crystal & space group & case & method & remark & Seebeck coefficient α for a doping density of 1e+18/cm³ at 900 K [μV K⁻¹] & Seebeck coefficient α for a doping density of 1e+19/cm³ at 900 K [μV K⁻¹] & Seebeck coefficient α for a doping density of 1e+20/cm³ at 900 K [μV K⁻¹] & Seebeck coefficient α for a doping density of 1e+21/cm³ at 900 K [μV K⁻¹] \\
\hline
rubidium metaarsenite (RbAsO$_2$) & Pbcm & conduction electrons & HSE06 with spin–orbit coupling & - & -824 & -625 & -427 & -229 \\
La1 Nb3 O9 & P2$_1$/m & p-type transport & r2SCAN with spin–orbit coupling & The holes are so heavy that they may hop rather than move in bands, which the calculation assumes & 884 & 686 & 487 & 291 \\
X2-scandium monosilicate & - & p-type transport & HSE06 with spin–orbit coupling & - & 794 & 596 & 397 & 196 \\
S3 Sb3 Se1 & P$\bar{1}$ & conduction electrons & r2SCAN with spin–orbit coupling & The undoped crystal's own electrons and holes change the coefficient by 10 μV/K or more up to 10²¹ per cm³ at 300 K, up to 10²¹ at 600 K and up to 10²¹ at 900 K, and the second set's often at heavier doping and lower temperature too. Those values, of which some even have their sign reversed, hang on the overlap, and on giving electrons and holes the same relaxation time. r2SCAN can close a real gap. HSE06 gives these bands no gap & -5 & -5 & -4 & 2 \\
Zn4BeS5 & I-4m2 & holes & HSE06 with spin–orbit coupling & - & 702 & 504 & 310 & 145 \\
Cd1 Mg1 S4 Zn2 & I$\bar{4}$2m & p-type transport & r2SCAN with spin–orbit coupling & - & 773 & 574 & 377 & 189 \\
scandium sesquiselenide (Sc$_2$Se$_3$) & C2/m & conduction electrons & HSE06 with spin–orbit coupling & - & -645 & -449 & -256 & -91 \\
Ba1 Ge2 Mg2 & I4/mmm & conduction electrons & r2SCAN with spin–orbit coupling & The undoped crystal's own electrons and holes change the coefficient by 10 μV/K or more up to 10²¹ per cm³ at 300 K, up to 10²¹ at 600 K and up to 10²¹ at 900 K, and the second set's often at heavier doping and lower temperature too. Those values hang on the overlap, and on giving electrons and holes the same relaxation time. r2SCAN can close a real gap. HSE06 gives these bands no gap & -26 & -27 & -32 & -69 \\
BaPdTe & I41md & electrons & HSE06 with spin–orbit coupling & - & -342 & -584 & -394 & -196 \\
Au1 La1 S1 Te1 & R$\bar{3}$m & p-type transport & r2SCAN with spin–orbit coupling & The undoped crystal's own electrons and holes change the coefficient by 10 μV/K or more up to 10¹⁹ per cm³ at 300 K, up to 10²⁰ at 600 K and up to 10²⁰ at 900 K, and the second set's often at heavier doping and lower temperature too. Those values, of which some even have their sign reversed, hang on the gap, and on giving electrons and holes the same relaxation time. r2SCAN can close a real gap & -31 & -15 & 102 & 62 \\
In1 P1 S3 Se1 & P1 & conduction electrons & HSE06 with spin–orbit coupling & - & -707 & -509 & -314 & -141 \\
Ge1 S4 Sc2 & Pnma & p-type transport & HSE06 with spin–orbit coupling & - & 607 & 410 & 225 & 96 \\
LaCuMgSe3 & P21/m & holes & HSE06 with spin–orbit coupling & - & 675 & 477 & 281 & 104 \\
vacancy-ordered double perovskite Cs$_2$I$_6$Pd & - & CB electrons & r2SCAN with spin–orbit coupling & The undoped crystal's own electrons and holes change the coefficient by 10 μV/K or more up to 10¹⁹ per cm³ at 300 K, up to 10²⁰ at 600 K and up to 10²⁰ at 900 K, and the second set's often at heavier doping and lower temperature too. Those values hang on the gap, and on giving electrons and holes the same relaxation time. r2SCAN usually makes a gap too narrow. HSE06 gives these bands a gap of 0.40 eV & -57 & -59 & -83 & -60 \\
ZrAl3-type Pd$_3$Tl & - & conduction electrons & r2SCAN with spin–orbit coupling & The undoped crystal's own electrons and holes change the coefficient by 10 μV/K or more up to 10²¹ per cm³ at 300 K, up to 10²¹ at 600 K and up to 10²¹ at 900 K, and the second set's often at heavier doping and lower temperature too. Those values, of which some even have their sign reversed, hang on the overlap, and on giving electrons and holes the same relaxation time & -12 & -12 & -14 & -31 \\
Ag2 Ge1 S3 & Cmc2$_1$ & p-type transport & HSE06 with spin–orbit coupling & - & 715 & 517 & 322 & 152 \\